At the MS2 level, ZrRuZnIn (F-43m, cubic) (on the lattice of ZrCoZnIn) shows a density of states within about 0.2 eV of the Fermi energy of 0.804 states/eV per atom and an average Fermi velocity of 3.224 10⁵ m/s.
At the PET-OMAD-S (machine-learned potential) level, In3As2Sb (I-4m2, tetragonal) shows a formation enthalpy of -0.14 eV atom⁻¹.
According to WC, ZrTe (P-6m2, hexagonal) (-1.5% uniaxial strain along [11-20]) has a density of states within about 0.2 eV of the Fermi energy of 0.160 states/eV per atom, an average Fermi velocity of 2.483 10⁵ m/s, a strain-induced change in total energy of 1.768 meV/atom and a uniaxial tensile stress (negative in compression) of -1.635 GPa.
According to DFT-PBEsol, Li2Ta2SeS3 (P3m1, trigonal) has an elastic modulus C13 of 41.20 GPa, an elastic modulus C33 of 130.3 GPa, an elastic modulus C44 of 50.99 GPa, a Poisson's ratio (Hill) of 0.214, a longitudinal sound speed in the polycrystalline material of 4.841 km/s and a speed of sound (shear waves, polycrystal) of 2.921 km/s.